{"compound": "hydroxylated m-ZrO2(-111) slab carrying 4.5 bridging OH per nm²", "system": "reaction O-H* + MoCl5 → O-MoCl4* + HCl at a full inhibitor layer of bis(dimethylamino)dimethylsilane (bound by SiMe2(NMe2)2 + H* → SiC4H12N* + C2H7N; 2.3 per nm²), simulation cell cross-section 1.33 nm²", "method": "r2SCAN+rVV10", "remark": "not checked against measurements; a structure isn't fully relaxed; from a constrained structure, not a true saddle; the reference layer relaxed to a lower form", "transition-state level, with the zero of energy at the separated reactants [eV]": 2.82, "activation barrier from the adsorbed state [eV]": 3.25, "ΔE‡ shift of the TS level by the inhibitor (inhibited − uninhibited, best site on each) [eV]": 4.91}
{"compound": "amorphous Ta2O5 with 4.7 OH per nm²", "system": "reaction [C6H5N]H* + Ru(EtCp)2 → [C6H5N]Ru(EtCp)* + EtCpH (Ru(EtCp)2 = bis(ethylcyclopentadienyl)ruthenium) at a full inhibitor layer of aniline (bound by aniline + OH* → C6H6N* + H2O; 3.9 per nm²), less one molecule per cell,, 1.27 nm² cell", "method": "rev-vdW-DF2//r2SCAN+rVV10", "remark": "not checked against measurements; one patch of a glass that a learned potential made; the slab has a lower form", "transition-state level, with the zero of energy at the separated reactants [eV]": 2.13, "reaction energy to the adsorbed products, relative to the separated reactants [eV]": 1.30, "ΔEr for non-interacting reactants going to non-interacting products [eV]": 2.25}
{"compound": "Si28B24N54C8H10 model of amorphous SiBCN with 8 at.% hydrogen", "system": "reaction Si-C + H2O → Si-OH + H-C of one molecule with one Si-C bond, lowest among the bonds of this kind examined", "method": "r2SCAN+rVV10", "remark": "barely checked against measurements; the glass is a bond-switching model; this glass's gap and easiest reactions may be those of defects; probably about 0.2 eV too low, to judge by coupled cluster on molecules; the molecule may have easier ways to react; a higher saddle may lie on the way", "E(TS) − E(free molecule) − E(empty glass) [eV]": -0.36}
{"compound": "bare (110) face of tungsten", "system": "reaction Si(OH)(OtBu)3 → C12H27O4Si* + H* (by C-H scission; Si(OH)(OtBu)3 = tris(tert-butoxy)(hydroxy)silane), simulation cell cross-section 1.13 nm²", "method": "optB88-vdW//r2SCAN+rVV10", "remark": "r2SCAN+rVV10 missed its lab check on barriers; crowded by its periodic images", "transition-state level, with the zero of energy at the separated reactants [eV]": -1.09}
{"compound": "amorphous SiO2 with 4.1 OH per 100 Å² of surface", "system": "reaction [C5H9O2]* + HfCl4 → Cl* + [C5H9O2]HfCl3 at a full inhibitor layer of pivalic acid (bound by tBuCOOH + OH* → C5H9O2* + H2O; 2.8 per nm²), less one molecule per cell,, simulation cell cross-section 1.45 nm²", "method": "r2SCAN+rVV10", "remark": "not checked against measurements; one patch of a glass that a learned potential made; the slab has a lower form", "transition-state level, with the zero of energy at the separated reactants [eV]": 0.36, "activation barrier from the adsorbed state [eV]": 1.55, "reaction energy to the adsorbed products, relative to the separated reactants [eV]": -0.48, "ΔEr for non-interacting reactants going to non-interacting products [eV]": 0.19}
{"compound": "vitreous Al2O3", "system": "reaction Al-O + HBr → Al-Br + H-O of one molecule with one Al-O bond, for one representative 1.74 Å Al–O bond, attacked Al coordinated by 4 O, leaving O by 3 Al, at 114° and 116° to the breaking bond", "method": "PBE0-D3(BJ) on r2SCAN+rVV10 geometries", "remark": "barely checked against measurements; a learned potential made the glass; other bonds change too; probably about 0.2 eV too low, to judge by coupled cluster on molecules; the search is unsure in glasses with a metal; the highest of 2 saddles; the attacked bond doesn't fully break; a higher saddle may lie on the way; the search may have missed a lower form", "E(TS) − E(free molecule) − E(empty glass) [eV]": 2.55}
{"compound": "porous OSG (SiCOH) with CH3/Si = 2/3 (Si27C18O45H54 cell)", "system": "reaction Si-O + H2O → Si-OH + H-O of one molecule with one Si-O bond, one scissile bond of 1.61 Å selected for a low-lying transition state, with 4 O around the target Si and 2 Si around the leaving O, whose other bond is at 133° to it", "method": "rev-vdW-DF2 on r2SCAN+rVV10 geometries", "remark": "barely checked against measurements; the glass is a bond-switching model; probably about 0.2 eV too low, to judge by coupled cluster on molecules", "E(TS) − E(free molecule) − E(empty glass) [eV]": 0.94, "ΔE‡ relative to the molecule's lowest minimum beside the bond [eV]": 1.32}
{"compound": "bare (0001) face of ruthenium", "system": "reaction Ru(chd)(CO)3 → C9H7O3Ru* + H* (by C-H scission; Ru(chd)(CO)3 = tricarbonyl(1,3-cyclohexadiene)ruthenium) at a full inhibitor layer of butanethiol (bound by BuSH → C4H9S* + ½ H2; 5.7 per nm²), less one molecule per cell,, simulation cell cross-section 1.57 nm²", "method": "optB88-vdW//r2SCAN+rVV10", "remark": "not checked against measurements; an unconfirmed saddle", "transition-state level, with the zero of energy at the separated reactants [eV]": 0.69, "activation barrier from the adsorbed state [eV]": 1.34, "ΔE‡ shift of the TS level by the inhibitor (inhibited − uninhibited, best site on each) [eV]": 2.83}
{"compound": "TiN(111) capped by 1 ML O in the next-layer N positions, with one in three O bearing H", "system": "reaction O-H* + HfCl4 → O-HfCl3* + HCl at a full inhibitor layer of trimethoxy(propyl)silane (bound by Si(nPr)(OMe)3 + H* → SiC5H13O2* + CH4O; 1.8 per nm²), simulation cell cross-section 1.62 nm²", "method": "r2SCAN+rVV10", "remark": "not checked against measurements; an unconfirmed saddle", "transition-state level, with the zero of energy at the separated reactants [eV]": 0.04, "activation barrier from the adsorbed state [eV]": 0.66, "ΔE‡ shift of the TS level by the inhibitor (inhibited − uninhibited, best site on each) [eV]": 1.13}
{"compound": "amorphous HfO2 with 6.7 OH per 100 Å² of surface", "system": "reaction Hf(NMe2)4 → HfC8H24N4(H)* (in which the surface's O-H bond parts, with what it took from the surface in brackets; Hf(NMe2)4 = tetrakis(dimethylamido)hafnium) at a full inhibitor layer of pyrrole (bound by pyrrole + OH* → C4H4N* + H2O; 3.3 per nm²), less one molecule per cell,, simulation cell cross-section 1.19 nm²", "method": "r2SCAN+rVV10", "remark": "not checked against measurements; from a constrained structure, not a true saddle; one patch of a glass that a learned potential made", "transition-state level, with the zero of energy at the separated reactants [eV]": -1.49, "ΔE‡ shift of the TS level by the inhibitor (inhibited − uninhibited, best site on each) [eV]": 0.96}
{"compound": "a-Si:H with 10 at.% H (H12Si108 model)", "system": "reaction Si-Si + HF → Si-F + H-Si of one molecule with one Si-Si bond, lowest among the bonds of this kind examined", "method": "r2SCAN+rVV10", "remark": "barely checked against measurements; a learned potential made the glass; some cells of the glass have a lower form; probably about 0.2 eV too low, to judge by coupled cluster on molecules", "E(TS) − E(free molecule) − E(empty glass) [eV]": 0.22}
{"compound": "(2×1)-reconstructed Si(100) with each dimer capped by one OH and one H (OH groups all on the same side of the row)", "system": "reaction O-[C3H9Si]* + MoO2Cl2 → O-MoOCl2(O[C3H9Si])* at a full inhibitor layer of (dimethylamino)trimethylsilane (bound by SiMe3(NMe2) + H* → SiC3H9* + C2H7N; 3.4 per nm²), simulation cell cross-section 1.18 nm²", "method": "rev-vdW-DF2//r2SCAN+rVV10", "remark": "not checked against measurements", "transition-state level, with the zero of energy at the separated reactants [eV]": 2.15, "activation barrier from the adsorbed state [eV]": 2.43, "reaction energy to the adsorbed products, relative to the separated reactants [eV]": 0.60}
{"compound": "bare (110) face of molybdenum", "system": "reaction MoO2Cl2 → MoO2Cl* + Cl* at a full inhibitor layer of 1,2,4-triazole (bound by triazole → C2H3N3*; 2.6 per nm²), simulation cell cross-section 1.54 nm²", "method": "optB88-vdW//r2SCAN+rVV10", "remark": "not checked against measurements", "transition-state level, with the zero of energy at the separated reactants [eV]": -1.22, "activation barrier from the adsorbed state [eV]": 1.34, "reaction energy to the adsorbed products, relative to the separated reactants [eV]": -2.66}
{"compound": "bare Co(0001)", "system": "reaction MoOCl4 → MoCl4* + O*, 0.84 nm² cell", "method": "RPBE//r2SCAN+rVV10", "remark": "r2SCAN+rVV10 missed its lab check on barriers; other bonds change too; the path was followed in a higher electronic state", "transition-state level, with the zero of energy at the separated reactants [eV]": -0.75}
{"compound": "non-crystalline Si3N4 with 4.3 surface NH2 and 4.3 surface NH per square nanometer", "system": "reaction hexyne → C6H10* (in which the surface's Si-N bond parts; hexyne = 3-hexyne), simulation cell cross-section 1.16 nm²", "method": "r2SCAN+rVV10", "remark": "this method missed its lab check on barriers; its edge-sharing tetrahedra may be unusually reactive; one patch of a glass that a learned potential made; the reference surface relaxed to a lower form; the slab has a lower form; the surface rearranged as it relaxed", "transition-state level, with the zero of energy at the separated reactants [eV]": 1.26}
{"compound": "clean C54-TiSi2(001)", "system": "reaction [C4H9S]* + Hf(NMe2)4 → NMe2* + [C4H9S]Hf(NMe2)3 (Hf(NMe2)4 = tetrakis(dimethylamido)hafnium) at a full inhibitor layer of butanethiol (bound by BuSH → C4H9S* + H*; 5.1 per nm²), simulation cell cross-section 1.57 nm²", "method": "rev-vdW-DF2//r2SCAN+rVV10", "remark": "not checked against measurements; from a constrained structure, not a true saddle; the slab has a lower form", "transition-state level, with the zero of energy at the separated reactants [eV]": 4.26, "activation barrier from the adsorbed state [eV]": 4.73}
{"compound": "amorphous SiCN:H dielectric whose H atomic fraction is 21% (represented by Si46N32C26H28)", "system": "reaction Si-H + HF → Si-F + H2 of one molecule with one Si-H bond, at one 1.49 Å bond picked as typical, with the attacked Si bonded to H at 1.49, N at 1.80, C at 1.88 and C at 1.96 Å, and the leaving H to 1 Si", "method": "r2SCAN+rVV10", "remark": "barely checked against measurements; the glass is a bond-switching model; this glass's gap and easiest reactions may be those of defects; probably about 0.2 eV too low, to judge by coupled cluster on molecules", "E(TS) − E(free molecule) − E(empty glass) [eV]": 1.08, "ΔE‡ relative to the molecule's lowest minimum beside the bond [eV]": 1.65}
{"compound": "amorphous SiOCN with 11% H (modelled as Si40O40N18C10H14)", "system": "reaction Si-C + H2O → Si-OH + H-C of one molecule with one Si-C bond, lowest found in a search over such bonds", "method": "r2SCAN+rVV10", "remark": "barely checked against measurements; the glass is a bond-switching model; probably about 0.2 eV too low, to judge by coupled cluster on molecules", "E(TS) − E(free molecule) − E(empty glass) [eV]": 0.39}
{"compound": "a-MoO3 with 4.1 OH/nm² (Mo native oxide model)", "system": "reaction O-[C3H9Si]* + HfCl4 → O-HfCl3* + [C3H9Si]Cl at a full inhibitor layer of (dimethylamino)trimethylsilane (bound by SiMe3(NMe2) + H* → SiC3H9* + C2H7N; 2.7 per nm²), less one molecule per cell,, simulation cell cross-section 1.46 nm²", "method": "HSE06-D3(BJ)//r2SCAN+rVV10", "remark": "not checked against measurements; one patch of a glass that a learned potential made", "transition-state level, with the zero of energy at the separated reactants [eV]": 0.60, "activation barrier from the adsorbed state [eV]": 1.69, "reaction energy to the adsorbed products, relative to the separated reactants [eV]": -0.75, "ΔEr for non-interacting reactants going to non-interacting products [eV]": -0.05}
{"compound": "vitreous InGaZnO4", "system": "reaction In-O + H2O → In-OH + H-O of one molecule with one In-O bond, a single bond of length 2.12 Å selected for low TS energy, target In bound to 6 O, departing O bound to 1 Zn plus 2 In at 116° and 138° from the bond", "method": "rev-vdW-DF2 on r2SCAN+rVV10 geometries", "remark": "barely checked against measurements; a learned potential made the glass; other bonds change too; probably about 0.2 eV too low, to judge by coupled cluster on molecules; the search is unsure in glasses with a metal; the attacked bond doesn't fully break", "E(TS) − E(free molecule) − E(empty glass) [eV]": 0.09}
{"compound": "hydrogenated amorphous silicon carbide (SiC:H) with 42% H (modelled as Si40C44H60)", "system": "reaction Si-Si + HF → Si-F + H-Si of one molecule with one Si-Si bond, at one 2.49 Å bond picked for a low product, with the attacked Si bonded to 1 H, 2 C and 1 Si, and the leaving Si to 3 C and 1 Si at angles of 98°, 107° and 135° to the bond", "method": "PBE0-D3(BJ) on r2SCAN+rVV10 geometries", "remark": "barely checked against measurements; the glass is a bond-switching model; probably about 0.2 eV too low, to judge by coupled cluster on molecules", "E(TS) − E(free molecule) − E(empty glass) [eV]": 1.83, "ΔE‡ relative to the molecule's lowest minimum beside the bond [eV]": 2.07}
{"compound": "bare (111) face of copper", "system": "reaction Ru(tmm)(CO)3 → Ru(CO)3* + tmm* (Ru(tmm)(CO)3 = tricarbonyl(trimethylenemethane)ruthenium) at a full inhibitor layer of benzotriazole (bound by benzotriazole → C6H4N3* + ½ H2; 4.7 per nm²), simulation cell cross-section 1.48 nm²", "method": "r2SCAN+rVV10", "remark": "not checked against measurements; a surface atom is drawn up, over an unknown barrier; from a constrained structure, not a true saddle; its electronic state is in doubt", "transition-state level, with the zero of energy at the separated reactants [eV]": 3.47, "activation barrier from the adsorbed state [eV]": 3.93, "ΔE‡ shift of the TS level by the inhibitor (inhibited − uninhibited, best site on each) [eV]": 4.01}
{"compound": "a-SiOₓ (x = 1.5, Si44O66 model)", "system": "reaction Si-O + HF → Si-F + H-O of one molecule with one Si-O bond, lowest among the bonds of this kind examined", "method": "rev-vdW-DF2 on r2SCAN+rVV10 geometries", "remark": "barely checked against measurements; the glass is a bond-switching model; probably about 0.2 eV too low, to judge by coupled cluster on molecules", "E(TS) − E(free molecule) − E(empty glass) [eV]": 0.27}
{"compound": "native oxide of tungsten, modeled as amorphous WO3 with 4.1 OH per nm²", "system": "reaction O-H* + Ru(tmm)(CO)3 → O-Ru(CO)3(tmm·H)* (Ru(tmm)(CO)3 = tricarbonyl(trimethylenemethane)ruthenium) at a full inhibitor layer of acetic acid (bound by AcOH + OH* → C2H3O2* + H2O; 3.4 per nm²), simulation cell cross-section 1.46 nm²", "method": "optB88-vdW//r2SCAN+rVV10", "remark": "not checked against measurements; an unconfirmed saddle; one patch of a glass that a learned potential made", "transition-state level, with the zero of energy at the separated reactants [eV]": 0.52, "activation barrier from the adsorbed state [eV]": 1.48, "ΔE‡ shift of the TS level by the inhibitor (inhibited − uninhibited, best site on each) [eV]": 0.39}
{"compound": "H-free amorphous silicon oxycarbide with 9 at.% C (Si42C10O64 model)", "system": "reaction Si-C + HF → Si-F + H-C of one molecule with one Si-C bond, one site selected for low TS energy, d(Si–C) = 1.97 Å, attacked Si with 2 O and 2 C neighbors, leaving C with 4 Si, ∠Si–C–Si = 84°, 104°, 129° from the attacked bond", "method": "PBE0-D3(BJ) on r2SCAN+rVV10 geometries", "remark": "barely checked against measurements; the glass is a bond-switching model; probably about 0.2 eV too low, to judge by coupled cluster on molecules", "E(TS) − E(free molecule) − E(empty glass) [eV]": 0.90, "ΔE‡ relative to the molecule's lowest minimum beside the bond [eV]": 1.36}
{"compound": "(3 NH2 + 1 NH3) per 4 top Al atoms on AlN(0001)", "system": "reaction N-H* + Hf(NO3)4 → N-Hf(NO3)3* + HNO3, simulation cell cross-section 1.00 nm²", "method": "optB88-vdW//r2SCAN+rVV10", "remark": "r2SCAN+rVV10 missed its lab check on barriers; a higher saddle may lie on the way; the polar slab has an unscreened field", "transition-state level, with the zero of energy at the separated reactants [eV]": 0.86}
{"compound": "borophosphosilicate glass with three B and two P to 14 Si (modelled as Si28B6P4O75)", "system": "reaction Si-O + H2O → Si-OH + H-O of one molecule with one Si-O bond, at one 1.65 Å bond picked for a low product, with the attacked Si bonded to 4 O, and the leaving O to 1 P and 1 Si at an angle of 137° to the bond", "method": "PBE0-D3(BJ) on r2SCAN+rVV10 geometries", "remark": "barely checked against measurements; the glass is a bond-switching model; probably about 0.2 eV too low, to judge by coupled cluster on molecules", "E(TS) − E(free molecule) − E(empty glass) [eV]": 0.69, "ΔE‡ relative to the molecule's lowest minimum beside the bond [eV]": 0.61}
{"compound": "organosilica glass (SiCOH) with Si:CH3 = 3:1 (model composition Si30C10O55H30)", "system": "reaction Si-O + HCl → Si-Cl + H-O of one molecule with one Si-O bond, average of 3 typical bonds", "method": "PBE0-D3(BJ) on r2SCAN+rVV10 geometries", "remark": "barely checked against measurements; the glass is a bond-switching model; probably about 0.2 eV too low, to judge by coupled cluster on molecules; at some sites a higher saddle may lie on the way", "E(TS) − E(free molecule) − E(empty glass) [eV]": 1.49, "ΔE‡ relative to the molecule's lowest minimum beside the bond [eV]": 1.55}
{"compound": "Cu2O(100) with a bridging OH density of 5.6 nm⁻², as a model of the native oxide on Cu", "system": "reaction Hf(NMe2)4 → Hf(NMe2)3* + NMe2* (Hf(NMe2)4 = tetrakis(dimethylamido)hafnium) at a full inhibitor layer of acetylacetone (enol) (bound by Hacac + OH* → C5H7O2* + H2O; 2.8 per nm²), simulation cell cross-section 1.43 nm²", "method": "rev-vdW-DF2//r2SCAN+rVV10", "remark": "not checked against measurements; a higher saddle may lie on the way; an unconfirmed saddle", "transition-state level, with the zero of energy at the separated reactants [eV]": 2.78, "activation barrier from the adsorbed state [eV]": 3.29}
{"compound": "amorphous TiO2 with 4.1 OH per 100 Å² of surface", "system": "reaction [C4H9S]* + Ru(EtCp)2 → EtCp* + [C4H9S]Ru(EtCp) (Ru(EtCp)2 = bis(ethylcyclopentadienyl)ruthenium) at a full inhibitor layer of butanethiol (bound by BuSH + OH* → C4H9S* + H2O; 2.7 per nm²), simulation cell cross-section 1.46 nm²", "method": "rev-vdW-DF2//r2SCAN+rVV10", "remark": "not checked against measurements; from a constrained structure, not a true saddle; one patch of a glass that a learned potential made; the constraint may raise the top; the products lie above the transition state", "transition-state level, with the zero of energy at the separated reactants [eV]": 1.27}